DFT results

Calculations on a Si atom (bonded to 4 Cl, and to Si of the surface) of intact adsorbed SiCl4 on bare Pnma-NiSi(010) (shortest cell edge along b) (coverage = 0.89/nm2) with r²SCAN+rVV10 (remark: the thin slab distorts; the surface is metastable, as it has a lower form; at best metastable, as a reacted form is lower) yield a shortest bond length Si-Cl of 2.05 Å, a longest bond length Si-Cl of 2.38 Å, a bond length Si-Si (to the surface) of 2.40 Å and a height above the adsorbate-free surface's top heavy atom of 2.1 Å.
With r²SCAN+rVV10, we obtain for a Si atom (in Cl5Si2; bonded to 3 Cl and Si) of the adsorbed product of the step O-H* + Si2Cl6 → O-Si(SiCl3)Cl2* + HCl (SiCl3 = trichlorosilyl) on amorphous SiO2 with 4.1 OH per nm² (coverage 0.69 per nm²) (remark: one small patch, and a learned potential made the glass; the surface is metastable, as it has a lower form; the product may have lower forms) a shortest bond length Si-Cl of 2.03 Å, a longest bond length Si-Cl of 2.07 Å, a bond length Si-Si of 2.33 Å and a height above the adsorbate-free surface's top heavy atom of 1.0 Å.